Crystal	Symmetry	lab value	Functional	Calculated band gap [eV]
NaGdCu2P2	P-3m1	-	r²SCAN	0.00
AlSbO4	Cmmm	-	HSE	3.47
LaNiGe2	Cmcm	-	r²SCAN	0.00
RbCdBr3	Pnma	-	HSE	4.10
Y(SH)S	P21/m	-	HSE	3.04
LiSi2As3	Cc	-	r²SCAN	0.90
La2AsO2	P-1	-	HSE	0.95
Ga2Al2SeS5	Pmc21	-	HSE	3.19
CdRh2S4	Fd-3m	-	HSE	1.94
BeAlB	F-43m	-	HSE	0.24
Tl2TiF6	P-3m1	-	PBE0	6.41
K(PF6)Kr	F-43m	-	r²SCAN	7.91
L21 LaCu2In	-	-	GGA-PBE	0.00
Be3As2O6	I-43m	-	r²SCAN	4.29
Li4Re4O8BrF15	Pm	-	HSE	3.44
hexagonal close-packed Lu	-	band gap = 0 eV (a metal, no gap)	GGA-PBE	0.00